Computed values

crystal & symmetry & system & functional & remark & result \\
\hline
gas-phase dissociative ionization e⁻ + NbCl5(NHMe2) → NbCl5 + HNMe2⁺ + 2 e⁻ & - & - & r²SCAN-D4//ωB97X-D3(BJ) & not checked against measurements & 0 K thermochemical limit for the reaction 9.07 eV \\
diffusion of the pair of substitutional Al and a vacancy on Si sites along the Σ11 (113)[1-10] symmetric tilt grain boundary in fluorite CoSi2 & - & - & DFT-PBEsol & not checked against measurements; a lower path may exist & ΔE_m ([1-10]) 2.45 eV; ΔE_m ([33-2]) 2.65 eV; minimum migration barrier over directions, relative to the bulk value 0.60 eV; migration barrier in the easiest direction minus the bulk's, plus the segregation energy -1.82 eV \\
rhombohedral AlLaO3 & R-3c, #167 & N substituting for O next to N substituting for O, charge 0, atom: Al with 4 O at 1.81 to 1.97 Å and 2 N at 1.86 to 1.89 Å, 1.9 Å from the defect & DFT-r2SCAN & - & ground-state partial charge on aluminum from Bader analysis 2.49 e; Bader charge difference Δq of Al (defective minus pristine crystal) -0.03 e \\
amorphous In-Ga oxide (In:Ga = 1:2) & - & O atom (bonded to 3 Ga; 2.11 Å from the defect) at an O vacancy holding one H (charge +1; as H on metal; the missing O was bonded to 1 In and 2 Ga; nearest metals Ga at 1.8 Å, Ga at 1.9 Å, In at 2.1 Å, Ga at 3.0 Å and Ga at 3.3 Å) & LAK on r²SCAN geometries & such values missed their lab check; a learned potential made the glass & ¹⁷O quadrupolar coupling constant C_Q 4.50 MHz \\
gaseous SbCl2(NiPr2) & - & name: dichloro(diisopropylamido)antimony & binary-encounter-Bethe (BEB) theory on G0W0 levels//ωB97X-D3(BJ) & this method missed its lab check & maximum of the total ionization cross section σ_ion(E) for electron collisions 31.2 Å² \\
O_i in a-In-Ga-Zn-O (In:Ga:Zn = 1:2:1) & - & site hosting a peroxo group at defect charge 0, one O neighboring Zn at 2.03 Å and In at 2.17 Å, its partner three In at 2.18, 2.25 and 2.52 Å, Fermi level at the bottom of the conduction band, with respect to 1/2 O2 & DFT-r2SCAN & a learned potential made the glass; not checked against measurements, and a related check on crystals missed; one site in one model; a lower form exists & formation energy at charge -2 -1.88 eV \\
Ta substituting for Si at the (113) twin boundary in C54 TiSi2 & - & 1.4 solute atoms per nm², with a the shortest axis and c the longest & DFT-PBEsol & not checked against measurements & E_seg at the most stable site vs. the same site type in bulk TiSi2 (negative if bound) -1.97 eV \\
near-interface Si dangling bond with three O back-bonds at SiO2/Si-strained Si0.75Ge0.25(110) & - & 4.3 Å into the amorphous SiO2 from interface 2, total charge 0, reaction: Si-Cl + H2O → Si-OH + HCl & HISS & one path at one site in one model; an end point may not be fully relaxed; not checked against measurements & energy at the top of the reaction barrier, taking the isolated uncharged passivated site plus H2O in vacuum as zero 1.00 eV; product-state energy referenced to the isolated neutral passivated defect and gaseous H2O 0.44 eV \\
polar o-phase (Pca21) ZrO2 (010) film with 6 layers of metal ions and vacuum on both sides & - & gadolinium substituted for zirconium in the second cation layer, 2 Gd and 1 oxygen vacancy per 54 Å² (2×1) cell, bare surfaces, polar axis along c & r²SCAN on r²SCAN+rVV10 geometries & not checked against measurements; the doped film is only metastable & dopant solution energy (bixbyite Gd2O3 consumed, monoclinic ZrO2 formed) 0.005 eV per Gd; change in the vacuum level difference across the slab relative to the undoped slab (surface closer to the dopants minus surface farther away) 0.29 eV \\
single O2 molecule in an interstitial position in amorphous 1:2 In-Zn oxide & - & at a site beside a void where it rests at charge 0 as a triplet O2 molecule, with O bonded to Zn at 2.44 Å, and O bonded to Zn at 2.21 Å, Zn at 2.38 Å, Fermi level at the conduction band minimum, against O2 gas & HISS & a learned potential made the glass; not checked against measurements, and a related check on crystals missed; without dispersion; one site in one model & formation energy at charge -1 -0.15 eV; formation energy at charge -2 -0.66 eV \\
solid C12H27S3Sb (SMILES CC(C)(C)[S][Sb]([S]C(C)(C)C)[S]C(C)(C)C) & - & molecular crystal, space group P63, 2 formula units per primitive cell, an ordered model of a disordered crystal & PBE0-D4//rev-vdW-DF2 & the same calculation in rev-vdW-DF2 missed its lab check on differences between like compounds; melting and decomposition are ignored & log10 of the vapor pressure in Pa at 25 °C -1.6; log10 of the vapor pressure in Pa at 100 °C 2.3; log10 of the vapor pressure in Pa at 150 °C 4.1; log10 of the vapor pressure in Pa at 200 °C 5.5; T_sub(P_vap = 1 Torr) 370 K \\
elementary step CH3CH2I* → CH2CH2I* + H* on CH2CHCHCH2-covered Ru(0001) with 2.0 preadsorbed CH2CHCHCH2 per nm² & - & slab cell with a surface area of 1.02 nm² & RPBE//rev-vdW-DF2 & any barrier to entering the layer is left out; the saddle is mainly another motion than the bond's breaking; further bonds break past the saddle; the top lies below the separated reactants or products & energy of the activated complex relative to the reactant in the gas phase 0.05 eV \\
the reaction Rh(CH3C(O)CHC(CH2)O)(acac)2* → Rh(acac)2* + CH3C(O)CHC(CH2)O* on Rh(111) precovered with 23.5 B per nm² & - & 1.57 nm² cell, acac: acetylacetonate & harmonic transition-state theory on r²SCAN+rVV10//rev-vdW-DF2 & the same calculation in rev-vdW-DF2 missed its lab check on clean surfaces' barriers; the surface itself rearranges; the layer rearranges into a higher form than its reference, and a lower one may exist; the layer has a lower arrangement that the search missed; the energy of spin polarization is rev-vdW-DF2's; counts from the reactant's rearranged layer; the search may have missed a lower arrangement of the layer; the slab's lower magnetic state isn't used & log10 of the reverse rate constant in s⁻¹ at 300 °C, per site at unit coverages -13.9 \\
the gas-phase oxidative addition Rh(Me-amd)(CO)2 + H2S → RhH(Me-amd)(SH)(CO)2 & - & Me-amd: N,N'-dimethylacetamidinate & ωB97X-D3(BJ) & - & ΔS‡(298 K, 1 bar) relative to separated reactants on the singlet surface -148.7 J/(mol K); ZPE(TS) − ΣZPE(isolated reactants) for the singlet path 0.5 kJ/mol \\
ScF3(100) at its fivefold site & - & reaction Sc* + THF(g) → Sc(THF)* at a top Sc atom (originally bonded to 5 F), 1.62 nm² slab cell & rev-vdW-DF2//r²SCAN+rVV10 & not checked against measurements; includes a rearrangement of the surface & ligand uptake energy (negative = exothermic) -1.62 eV \\
GeSe2 (amorphous) & - & one NH3 molecule, bottleneck of one cell, d(center–nearest atom) = 2 Å in the unperturbed host, guest–host d_min = 2.40 Å for H···Se & transition-state theory on r²SCAN+rVV10 & not checked against measurements; a learned potential made the glass; may hold only below about 10^2 Pa; a lower path may be missing; the top is approximate, as no saddle converged; uncertain by an order of magnitude or more; a real film may be far more permeable & decadic logarithm of the gas permeability coefficient in mol·m⁻¹·s⁻¹·Pa⁻¹ for that cell at infinite dilution and 25 °C -21.8 \\
a-In2O3 & - & O atom (bonded to 3 In; 2.68 Å from the defect) at an O vacancy holding one H (charge +1; as H on metal; the missing O was bonded to 4 In; nearest metals In at 2.3 Å, In at 2.4 Å, In at 2.5 Å, In at 2.6 Å and In at 3.5 Å) & LAK on r²SCAN geometries & such values missed their lab check; a learned potential made the glass & ¹⁷O quadrupolar coupling constant C_Q 3.81 MHz \\
single Ga adatom on clean GaAs(110) & - & - & HSE06//r²SCAN+rVV10 & the same calculation in r2SCAN+rVV10 missed its lab check on barriers & hopping barrier along the easiest diffusion direction 0.146 eV; hopping diffusion barrier E_hop along the next-easiest direction after the easiest 0.573 eV \\
reaction Cu(dmap)2(g) + 2 [Al(CH3)2Cl]2(g) → Cu(s) + 2 Al(dmap)(CH3)2(g) + 2 Al(CH3)Cl2(g) + 2 CH3(g) & - & dmap: 1-dimethylamino-2-propoxide & ωB97M-V with measured sublimation enthalpies & this method missed its lab check & heat of reaction at 298 K (ΔH) 1.70 eV \\
a-SiO2 with an areal fluorine density of 4.1×10¹⁴ cm⁻² & - & etch step (*O)SiF3 + F(g) → *O• + SiF4(g) (F• breaking the last Si-O back bond, from the Si side; once the site has reacted with 1 HF), initial Si site coordination: 3 F at 1.56/1.56/1.57 Å + 1 O at 1.60 Å, A_cell = 1.45 nm² & r²SCAN+rVV10 & this method missed its lab check on barriers; one patch of a glass that a learned potential made; one site of one small amorphous model; semilocal DFT tends to lower or remove radicals' barriers; the surface is metastable, as it has a lower form & barrier height measured from the adsorbed state 0.00 eV; transition state energy with respect to the separated reactants -0.29 eV; reverse reaction barrier with the products still adsorbed 0.71 eV; highest overall barrier between any state and a later state, with the desorption step counted 0.28 eV \\
B migration toward the interior of RhAl at its Al/Rh-terminated (110) facet & - & 1.3 B atoms/nm², from the lowest-energy site within 2.15 Å below the surface to the lowest-energy site at a depth of 2.15–4.3 Å & RPBE + harmonic transition-state theory on rescaled rev-vdW-DF2 geometries and vibrations & not checked against measurements & common logarithm of the first-order rate constant (s⁻¹) at 200 °C -9.9; common logarithm of the first-order rate constant (s⁻¹) at 300 °C -5.9; common logarithm of the first-order rate constant (s⁻¹) at 400 °C -3.1 \\
second transition state in the aqueous cleavage of the Si-C bond of SiF3-CF3 (a cluster model of a low-k film, as made or after a plasma) by HF & - & 3 further explicit waters, etchant at 1 mol/L, associative path; at this point: Si-O forms, Si-C breaks and H transfer & ωB97M-V/SMD//B3LYP-D4 & - & Si-C Wiberg bond order (bond to the leaving group) 0.19; IAO charge on the central Si atom 2.11 e; q_IAO(leaving C) 0.42 e \\
HfZrO4 & Pc & C on O's site next to N on O's site, polar orthorhombic phase, Hf and Zr in alternate (001) planes, charge 0, spin 1/2, on the O site with 2 Hf and 2 Zr at a mean 2.19 Å and the O site with 2 Hf and 2 Zr at a mean 2.19 Å, about C1 symmetry, nucleus: Hf with 6 O at 2.03 to 2.39 Å and 1 C at 2.60 Å, 2.6 Å from the atom with the most spin & r²SCAN on HSE06 geometries & the isotropic part lacks core polarization & ¹⁷⁷Hf Fermi contact hyperfine interaction 30.8 MHz; dipolar ¹⁷⁷Hf hyperfine coupling constant T (A∥ = a_iso + 2T) 5.87 MHz \\
Si vacancy with added H near the interface of pseudomorphic Si0.5Ge0.5 on Si(001) & - & 3.4 Å from interface 1 on the Si side & DFT-HSE06 & one site in one model; one charge is only metastable; this method missed its lab check & ε(+1/0) − E_VBM, Si0.5Ge0.5 -0.26 eV; ε(-1/-2) − E_VBM, Si0.5Ge0.5 0.74 eV \\
the sublimation In2(C8H18As)2(Et)4(s) → In2(C8H18As)2(Et)4(g) (C8H18As has SMILES CC(C)(C)[As-]C(C)(C)C) & - & molecular crystal, space group P2/c, 2 formula units per primitive cell & r²SCAN+rVV10//rev-vdW-DF2 & the same calculation in rev-vdW-DF2 missed its lab check on differences between like compounds & heat of sublimation at 298 K 158.5 kJ/mol \\
m-HfO2 & - & C substituting for O next to Sc substituting for Hf, charge +1, spin 1, on the O site with 3 Hf at a mean 2.08 Å, about C1 symmetry, nucleus: Hf with 7 O at 2.03 to 2.32 Å, 3.16 Å from the atom with the most spin & PBEsol on HSE06 geometries & the ground state is unsure; the isotropic part lacks core polarization & ¹⁷⁷Hf Fermi contact hyperfine interaction 19.4 MHz; dipolar ¹⁷⁷Hf hyperfine coupling constant T (A∥ = a_iso + 2T) 1.32 MHz \\
amorphous Ga-Zn mixed oxide with a molar Ga-to-Zn ratio of 1:2 & - & O atom (bonded to 1 Ga and 2 Zn; 2.77 Å from the defect) at interstitial H (charge +1; as a hydroxyl; nearest metals Zn at 2.4 Å, Zn at 2.4 Å, Zn at 2.4 Å, Ga at 2.6 Å and Zn at 2.8 Å) & DFT-r2SCAN & such values missed their lab check; a learned potential made the glass; includes a lasting rearrangement of the glass & ¹⁷O quadrupolar coupling constant C_Q 5.38 MHz; asymmetry parameter of the nuclear quadrupole interaction 0.53 \\
orthorhombic ZnMgO2 & Pmc21, #26 & Li substituting for Zn, alloy with ordered site occupancies & DD-RSH-CAM & this method missed its lab check on levels & emission FWHM at 300 K for electron capture in charge state 0 0.73 eV \\
attack of aqueous F⁻ on the oxide of SiGe (modeled by the Ge(OH)3-OSiH3 cluster) with rupture of the Ge–O bond & - & plus 4 explicit H2O, etchant conc. 1 M, proceeding associatively & ωB97M-V/C-PCM//B3LYP-D4 & this method missed its lab check; the change with temperature is unreliable & log₁₀(k_TST/s⁻¹) per bond (80 °C, [etchant] = 1 M) 4.6 \\
post-reaction complex of the abstraction Nb(CH3)3Cl2 + OH → Nb(CH2)(CH3)2Cl2 + H2O in the gas phase & - & multiplicity: doublet & r²SCAN-D4//ωB97X-D3(BJ) & not checked against measurements & enthalpy at 298 K with respect to the infinitely separated reactants -102.3 kJ/mol \\
zircon (ZrSiO4) & - & O vacancy next to the H interstitial, charge 0, spin 1/2, about Cs symmetry, nucleus: H with 1 Si at 1.47 Å and 1 Zr at 2.36 Å, part of the defect, 2.81 Å from the atom with the most spin & DFT-HSE06 & this charge is never the stable one & A_iso(¹H) -5.19 MHz; ¹H anisotropic hyperfine constant b (A∥ = a + 2b) 10.5 MHz; net unpaired spin inside the atomic Voronoi polyhedron 0.139 electrons; s-projected spin magnetization within the atom's PAW sphere -0.001 electrons; p-orbital spin population in the atom's PAW sphere 0.006 electrons \\
the reaction SiHCl3* → SiCl3* + H* on Si-terminated tetragonal WSi2(112) precovered with 14.5 F per nm² & - & 1.24 nm² cell & rev-vdW-DF2 & the layer has a lower arrangement that the search missed; the surface itself rearranges; counts from the reactant's rearranged layer; may include a further rebuilding of the surface; the barrier may be too low, as DFT didn't follow the whole path & d_TS(Si-H), breaking bond 2.45 Å; TS imaginary mode frequency with a frozen slab (absolute value) 819 cm^-1; q_Bader(ads) at the TS -0.23 e; ZPE(TS) − ZPE(reactant state) -0.10 eV \\